Calculated properties

At the DFT-r2SCAN level, heavily rhenium-doped ZnO (P63mc, 2.78% of the zinc replaced, 1.2×10²¹ dopant atoms/cm³) (periodic array of neutral dopants, at the undoped r2SCAN lattice, site symmetry 1, no spin-orbit coupling) (remark: not checked against measurements; another form is close in energy, and other methods may prefer it) shows a CB velocity ratio (doped/undoped, corrected for zone folding, at the EF expected for 1 e⁻ per dopant) of 0.84, an unfolded conduction band (CB) weight at the Fermi level for an electron density equal to the dopant density of 78 %, a Re-projected weight of the conduction band at the EF expected for one electron per dopant of 12 % and a conduction-band character from the original atom on the dopant site before substitution, at the one-electron-per-dopant Fermi level of 1.2 %.
According to TASK on r2SCAN geometries, anatase TiO2:W (I41/amd) with W_Ti on 3.12% of Ti sites, 9.1×10²⁰ cm⁻³ (periodic array of neutral dopants, at the undoped r2SCAN lattice, no spin-orbit coupling) (remark: not checked against measurements) has a v_doped/v_undoped (band velocity at the Fermi surface, supercell folding corrected) of 0.99, a band-unfolding weight on the Fermi surface of 95 %, a W band character at EF of 8.3 % and a contribution of the replaced host atom to the band at the Fermi surface before doping of 3.0 %.
According to TASK on r2SCAN geometries, 4H-SiC (P63mc) with Pb on 1.56% of the C sites (7.6×10²⁰ cm⁻³) (periodic array of neutral dopants, site beside 4 Si (hexagonal), at the undoped r2SCAN lattice, site symmetry 3m, no spin-orbit coupling) (remark: not checked against measurements; another form is close in energy, and other methods may prefer it) has a CB velocity ratio (doped/undoped, corrected for zone folding, at the EF expected for 1 e⁻ per dopant) of 0.98, an unfolded conduction band (CB) weight at the Fermi level for an electron density equal to the dopant density of 93 %, a Pb-projected weight of the conduction band at the EF expected for one electron per dopant of 3.0 % and a conduction-band character from the original atom on the dopant site before substitution, at the one-electron-per-dopant Fermi level of 0.3 %.
According to DFT-r2SCAN, bulk GaAs (F-43m) in which 3.12% of the gallium sites are occupied by manganese (impurity density 6.9×10²⁰ cm⁻³) (periodic array of neutral dopants, at the undoped r2SCAN lattice, site symmetry -43m, no spin-orbit coupling) (remark: not checked against measurements; the mass is rough, as the band is strongly mixed) has a v_doped/v_undoped (band velocity at the Fermi surface, supercell folding corrected) of 0.94.